First-principles data

Within r2SCAN, wurtzite AlN with B on 16.7% of the cation sites ((0001) film at -3% biaxial strain, one quasi-random Al40B8N48 cell) (remark: the same calculation in r2SCAN+rVV10 missed its lab check; linear only in small strains; functionals disagree widely) is found to have an electromechanical coupling coefficient k_t² of 0.1 %.
Within PBEsol, Ga and La co-doped wurtzite AlN (12.5% and 12.5% of cation sites, respectively) (fully relaxed, single Al₃₆Ga₆La₆N₄₈ SQS) (remark: the same calculation in r2SCAN+rVV10 missed its lab check) is found to have an electromechanical coupling coefficient k_t² of 6.6 %.
Within r2SCAN, Ca and Ta co-doped wurtzite GaN (33.3% and 16.7% of cation sites, respectively) (fully relaxed, single Ga₂₄Ca₁₆Ta₈N₄₈ SQS) (remark: not checked against measurements; functionals disagree widely) is found to have an electromechanical coupling coefficient k_t² of 3.9 %.
wurtzite AlN with As on 4.17% of the anion sites (stress-free, Al48N46As2 cell) was studied in r2SCAN (remark: the same calculation in r2SCAN+rVV10 missed its lab check), where its electromechanical coupling coefficient k_t² equals 5.5 %.